Computed values

Within HSE12s, the (11-20) surface of TiTaW in P3m1 (11.3 Å film) (remark: doubtful: it includes the strain energy of another functional's geometry) is found to have a specific surface energy of 2.78 J m-2.